{"formula": "freestanding (112)-oriented tetragonal HfO2 (P42/nmc) thin film with a thickness of 8 cation layers", "case": "orientation given for a 3.6 × 3.6 × 5.2 Å bulk cell, 1 × 2 nitrogen atoms replacing 1 × 3 oxygen atoms per 36 Å² cell on each face", "xc": "one-shot HSE06 on r2SCAN+rVV10 orbitals and geometries", "remark": "not checked against measurements", "total energy of the corresponding bulk phase relative to the bulk m-phase (P21/c) [meV per cation]": 155.5}
{"formula": "hydrogenated amorphous carbon (a-C:H) with 36% H (modelled as C96H54)", "case": "one CH4 molecule, at one cell's bottleneck, centred 1.65 Å from the nearest atom of the undisturbed glass, closest contact H to H 1.74 Å, at the transition state", "xc": "r2SCAN+rVV10", "remark": "the glass is a bond-switching model", "13th highest harmonic frequency of the guest (host atoms fixed) [1/cm]": 310, "14th highest harmonic frequency of the guest (host atoms fixed) [1/cm]": 190}
{"formula": "sinoite (disilicon dinitride oxide)", "case": "manganese substituting for silicon", "xc": "r2SCAN meta-GGA", "shortest Mn–O bond length, q = -2 [Å]": 1.92, "distance of the Mn atom from the lattice site, charge -2 [Å]": 0.19}
{"formula": "amorphous SiO2 with 4.1×10¹⁴ OH/cm²", "case": "reaction O-H* + MoCl5 → O-MoCl4* + HCl at a full inhibitor layer of dichlorodimethylsilane (bound by SiMe2Cl2 + H* → SiC2H6Cl* + HCl; 2.8 per nm²), less one molecule per cell,, simulation cell cross-section 1.45 nm²", "xc": "r2SCAN+rVV10", "remark": "one patch of a glass that a learned potential made; the slab has a lower form", "net Bader charge of the reacting O atom at the TS [e]": -1.37, "net Bader charge of the reacting H atom at the TS [e]": 0.51, "net Bader charge of the reacting Mo atom at the TS [e]": 2.19, "net Bader charge of the reacting Cl atom at the TS [e]": -0.48}
{"formula": "the reaction CHC* → C2* + H* on Ru/Si-terminated CsCl-type RuSi(110)", "xc": "RPBE//rev-vdW-DF2", "remark": "not checked against measurements", "energy of reaction with all species adsorbed separately [eV]": 0.86}
{"formula": "Si(111) with a full monolayer of OH in on-top sites", "case": "surface O atom (bonded to Si, and to Mo of the adsorbate; 0.1 Å below the adsorbate-free surface's top heavy atom) beside the adsorbed product of the step O-H* + MoO2Cl2 → O-MoO2Cl* + HCl, at a coverage of 0.87/nm²", "xc": "PBEsol ΔSCF on r2SCAN+rVV10 geometries", "remark": "its lab check passed, but had no case like this; an idealized termination; the product may have lower forms; less sure, as electrons probably drifted into a level that the hole pulls down", "EB(O 1s) (adsorbate-free surface E_vac = 0, calibrated to one experimental line) [eV]": 536.45}
{"formula": "surface reaction SiICH2CHCH2* → SiCH2CHCH2* + I* on the Si-terminated PtSi(011) surface (axes b < a < c)", "xc": "r2SCAN+rVV10//rev-vdW-DF2", "remark": "not checked against measurements", "energy of reaction with all species adsorbed separately [eV]": -0.28}
{"formula": "amorphous form of InGaZnO4", "case": "O atom (neighbours Ga at 1.77 Å (which has 3 O), Ga at 1.88 Å (5 O), Zn at 2.00 Å (4 O); 3.02 Å from the defect) at an O vacancy (charge +1; the missing O was bonded to 2 Ga and 1 Zn; nearest metals Ga at 1.8 Å, Ga at 1.8 Å, Zn at 2.4 Å, Ga at 3.9 Å and In at 3.9 Å)", "xc": "r2SCAN meta-GGA", "remark": "not checked against measurements; a learned potential made the glass; this form is never the stable one in HSE06", "isotropic ¹⁷O hyperfine constant a_iso [MHz]": -26.0, "¹⁷O hyperfine coupling Axx (smallest-magnitude principal value) [MHz]": -12.8, "intermediate-magnitude principal value of the ¹⁷O hyperfine tensor [MHz]": -13.1, "largest-magnitude ¹⁷O A-tensor principal component [MHz]": -52.1}
{"formula": "decomposition of *Al(CH3)2 to *Al(CH3) and *CH3 over NiAl(110)", "xc": "non-spin-polarized r2SCAN+rVV10//rev-vdW-DF2 in VASP", "remark": "the same calculation in rev-vdW-DF2 missed its lab check; these minima needn't be the lowest", "forward activation energy from the local minimum immediately preceding the transition state [eV]": 0.345, "intrinsic reverse barrier from the local minimum adjoining the transition state on the product side [eV]": 0.095}
{"formula": "gaseous AlH(SH)", "case": "name: hydrido(sulfanyl)aluminium", "xc": "PBE0-D3(BJ)//ωB97X-D3(BJ)", "remark": "not checked against measurements", "IE_v [eV]": 8.04, "adiabatic IE [eV]": 7.24, "electron affinity at the fixed neutral geometry [eV]": 1.02, "electron affinity E(optimized neutral) − E(optimized anion) [eV]": 1.43, "anion vertical electron detachment energy (VEDE) [eV]": 1.73}
{"formula": "atomic O adsorbed on Al-terminated γ-TiAl(110)", "case": "cell cross-section 1.37 nm^2", "xc": "RPBE//rev-vdW-DF2", "remark": "not checked against measurements; the surface itself rearranges; lies above a mixture of thinner and denser layers in rev-vdW-DF2", "E_form per adsorbate (mean, 6.6 nm⁻², O2(g) reference) [eV]": -3.93, "E_form per adsorbate (mean, 8.8 nm⁻², O2(g) reference) [eV]": -3.94, "E_form per adsorbate (mean, 11.0 nm⁻², O2(g) reference) [eV]": -3.97, "E_form per adsorbate (mean, 13.1 nm⁻², O2(g) reference) [eV]": -4.01, "E_form per adsorbate (mean, 15.3 nm⁻², O2(g) reference) [eV]": -4.02, "E_form per adsorbate (mean, 17.5 nm⁻², O2(g) reference) [eV]": -4.04}
{"formula": "polar Pca2₁ Hf0.5Zr0.5O2 with cation-site fractions of 6.25% Sc and 6.25% Ta", "case": "unstressed, one Hf14Zr14Sc2Ta2O64 special quasi-random structure, single-domain, long axis labelled 1, positive 3 along the polarization relative to the fluorite parent phase", "xc": "r2SCAN+rVV10", "frozen-ion piezoelectric stress coefficient e33 [C/m²]": 0.64, "e33^int [C/m²]": -2.14, "elastic stiffness coefficient C33, clamped-ion contribution [GPa]": 441}
{"formula": "reaction CH4* → CH3* + H* on Al-terminated θ-CuAl2(001) precovered with 4.1 CH3 per nm²", "case": "cell cross-section 1.46 nm^2", "xc": "rev-vdW-DF2", "remark": "this method missed its lab check on clean surfaces' barriers; the surface itself rearranges", "forward barrier Ea,fwd, referenced to the adsorbed reactant [eV]": 1.52, "ETS − E(separately adsorbed products) [eV]": 1.32, "Ea,app (from the gas-phase reactant) [eV]": 1.32, "ΔΔE_TS (covered − clean, each vs. gas phase) [eV]": 0.00}
{"formula": "otherwise hydrogen-terminated Ge(111) surface", "case": "reaction Cl* + H* → HCl(g) (recombinative desorption) at two neighbouring top atoms (Ge-Cl and Ge-H), periodic surface cell, 1.25 nm²", "xc": "r2SCAN+rVV10", "remark": "not checked against measurements", "reaction energy ΔEr to the isolated products [eV]": 2.40}
{"formula": "gaseous Mo(OMe)⁻", "case": "quintet, anion of: methoxomolybdenum", "xc": "ωB97X-D3(BJ)", "ZPE [eV]": 1.091, "lowest harmonic vibrational frequency [1/cm]": 58, "highest vibrational frequency in the harmonic approximation [1/cm]": 2988}
{"formula": "pentatungsten trisilicide", "sg": "I4/mcm", "case": "Si_W-V_W pair", "xc": "DFT (PBEsol)", "remark": "the same calculation in r2SCAN missed its lab check on diffusion in compounds", "defect formation energy (effective), E_f^eff, for the on-stoichiometry crystal at 300 °C [eV]": 2.55}